First-principles data

Within HSE06 with r²SCAN's spin-orbit shift, a MoSTe/phosphorene heterobilayer is found to have a calculated Eg(phosphorene) of 1.55 eV and a calculated Eg(MoSTe) of 1.49 eV.
Within r²SCAN+rVV10, the cubic ZrB12(110)/pyrochlore Gd2Sn2O7(110) interface (remark: this method failed a lab check: work of separation) is found to have a work of separation per unit area of 1.85 J m⁻².
Within r²SCAN+rVV10, P63/mmc CuScO2(11-22) on Cmc21 Sr2Nb2O7(010) is found to have a work of separation per unit area of 1.04 J m⁻², a shortest film–substrate distance of 1.85 Å and a dipole potential step across the interface of 0.427 eV.
orthorhombic niobium vanadium silicide (Nb4V2Si5) (space group No. 72) was studied in r2SCAN, where its ρ(300 K) for 8 nm × 8 nm wire from r2SCAN equals 70.9 μΩ cm.
the hexagonal Pt2B(10-10)/tetragonal AgLaOS(001) interface was studied in r²SCAN+rVV10 with HSE06 band edges (remark: this method failed a lab check: a barrier's change between two metals on one substrate), where its Schottky barrier to the conduction band equals 1.72 eV and its Schottky barrier to the valence band equals 0.670 eV.
Ag(111) deposited on LiTaO3(10−10) was studied in r²SCAN+rVV10 with HSE06 band edges, where its Schottky barrier to the conduction band equals 1.64 eV.
the tetragonal LaOBr(001)/rhombohedral KYS2(10-14) interface was studied in r²SCAN+rVV10, where its work of separation per unit area equals 0.444 J m⁻², its shortest film–substrate distance equals 3.00 Å and its dipole potential step across the interface equals 0.317 eV.
Within HSE06 + SOC, the Zn0.375Cd0.625Se/Cd0.3125Mg0.6875S0.4375Se0.5625 interface grown on InP(001) is found to have a band offset CBM(Cd0.3125Mg0.6875S0.4375Se0.5625) − CBM(Zn0.375Cd0.625Se) of 0.617 eV, a band offset VBM(Zn0.375Cd0.625Se) − VBM(Cd0.3125Mg0.6875S0.4375Se0.5625) of 0.723 eV, a calculated Eg(Zn0.375Cd0.625Se) of 1.62 eV and a calculated Eg(Cd0.3125Mg0.6875S0.4375Se0.5625) of 2.96 eV.
Within r2SCAN, hexagonal Ga2(HPO3)3 (space group No. 176) is found to have a K0 of 35 GPa.
Within r2SCAN, the Na/GaSb(001) interface is found to have an interface energy of -1.29 J m⁻².
cubic Si(111) deposited on hexagonal ZnO(0001)A, fit 2 was studied in r²SCAN+rVV10 with HSE06 band edges, where its band offset VBM(Si) − VBM(ZnO) equals 1.10 eV and its band offset CBM(Si) − CBM(ZnO) equals -0.304 eV. When the interface of ZnO with Si is measured, the valence band offset is 3.37 eV (Si's edge is the higher, film, B-doped hydrogenated microcrystalline Si on Al-doped ZnO, corrected for band bending, hard X-ray photoelectron spectroscopy).
Within r²SCAN+rVV10, the orthorhombic PtO2(110)/cubic SiC2N4(110) interface is found to have a shortest film–substrate distance of 1.85 Å and a dipole potential step across the interface of 0.557 eV.
the tetragonal TiAlN2(110) [rock salt (100)]/cubic CdSe(110) interface, fit 2 was studied in r²SCAN+rVV10, where its shortest film–substrate distance equals 2.48 Å and its dipole potential step across the interface equals -1.98 eV.
Within r²SCAN+rVV10, the hexagonal Re(0001)/rhombohedral Bi2Te3(0001) interface is found to have a shortest film–substrate distance of 2.66 Å and a dipole potential step across the interface of 0.313 eV.
Within r²SCAN+rVV10, Fm-3m Au(111) on Pm-3m CsPbF3(100) is found to have a shortest film–substrate distance of 3.03 Å and a dipole potential step across the interface of 0.796 eV.
the tetragonal TaMoN(001)/half-Heusler NbFeSb(100) interface was studied in r²SCAN+rVV10 (remark: this method failed a lab check: work of separation), where its work of separation per unit area equals 2.42 J m⁻².
GaAs/In0.125Ga0.875As0.25P0.75 on GaAs(001) was studied in HSE06 + SOC, where its band offset CBM(In0.125Ga0.875As0.25P0.75) − CBM(GaAs) equals 0.258 eV, its band offset VBM(GaAs) − VBM(In0.125Ga0.875As0.25P0.75) equals 0.236 eV, its calculated Eg(GaAs) equals 1.30 eV and its calculated Eg(In0.125Ga0.875As0.25P0.75) equals 1.80 eV.
the cubic PdCu3(111)/hexagonal BeO(10-10) interface was studied in r²SCAN+rVV10, where its shortest film–substrate distance equals 2.08 Å and its dipole potential step across the interface equals 0.778 eV.
the perovskite Ti3AlN(100)/fcc Au(100) interface, fit 2 was studied in r²SCAN+rVV10, where its work of separation per unit area equals 3.86 J m⁻², its shortest film–substrate distance equals 2.74 Å and its V_CPD equals -1.08 eV.
hexagonal SrAgP(10-14) deposited on cuprite Cu2O(110) was studied in r²SCAN+rVV10 with HSE06 band edges, where its band offset VBM(SrAgP) − VBM(Cu2O) equals 1.34 eV and its band offset CBM(SrAgP) − CBM(Cu2O) equals 0.332 eV.
the hexagonal Hf(10-10)/monoclinic MgWO4(010) interface was studied in r²SCAN+rVV10 with HSE06 band edges (remark: this method failed a lab check: a barrier's change between two metals on one substrate), where its Schottky barrier to the conduction band equals 0.325 eV and its Schottky barrier to the valence band equals 4.49 eV.
the cubic LiI(110)/cubic InP(110) interface, fit 2 was studied in r²SCAN+rVV10, where its work of separation per unit area equals 0.657 J m⁻², its shortest film–substrate distance equals 2.57 Å and its dipole potential step across the interface equals -0.405 eV.
the orthorhombic Ta3S2(010)/half-Heusler ZrCoBi(110) interface was studied in r²SCAN+rVV10, where its shortest film–substrate distance equals 2.15 Å and its dipole potential step across the interface equals 1.37 eV.
Within r2SCAN, monoclinic gadolinium zinc titanium oxide (Gd2ZnTiO6) (space group No. 14) is found to have a shear elastic modulus of 77 GPa and a Young's modulus of 202 GPa.
the orthorhombic Sc2Se3(001)/cubic CaTe(100) interface was studied in r²SCAN+rVV10, where its work of separation per unit area equals 0.495 J m⁻², its shortest film–substrate distance equals 2.89 Å and its dipole potential step across the interface equals 0.717 eV.
Within r²SCAN+rVV10, the hexagonal Re(10-10)/thortveitite-type In2Si2O7(110) interface is found to have a shortest film–substrate distance of 2.02 Å and a dipole potential step across the interface of 0.315 eV.
monolayer TiS3 on PtTe was studied in r²SCAN+rVV10, where its unrelaxed separation energy per unit area equals 0.369 J m⁻², its interlayer distance equals 3.24 Å, its WF of the contact equals 4.78 eV and its vacuum level shift on adding the 2D layer equals 0.281 eV.
Within r²SCAN+rVV10, the cubic LaMg2(111)/monoclinic MgV2O6(201) interface (remark: this method failed a lab check: work of separation) is found to have a work of separation per unit area of 3.65 J m⁻².
Within r²SCAN+rVV10 with HSE06 band edges, cubic RbAu(100) deposited on cubic GaAs(100), fit 2 is found to have a band offset VBM(RbAu) − VBM(GaAs) of 0.290 eV and a band offset CBM(RbAu) − CBM(GaAs) of -0.836 eV.
Within r²SCAN+rVV10, the chalcopyrite AgAlTe2(101)/cubic GaAs(110) interface is found to have a work of separation per unit area of 0.544 J m⁻², a shortest film–substrate distance of 2.48 Å and a dipole potential step across the interface of 0.0599 eV.
Imma Zn2SnO4(001) [spinel (100)] on I-42d MgGeAs2(001) was studied in r²SCAN+rVV10 with HSE06 band edges, where its band offset VBM(Zn2SnO4) − VBM(MgGeAs2) equals -2.98 eV and its band offset CBM(Zn2SnO4) − CBM(MgGeAs2) equals -1.68 eV.
Within r²SCAN+rVV10 with HSE06 band edges, rock-salt LiF(100) deposited on cubic Li2S(110), fit 3 is found to have a band offset VBM(LiF) − VBM(Li2S) of -4.46 eV and a band offset CBM(LiF) − CBM(Li2S) of 3.06 eV.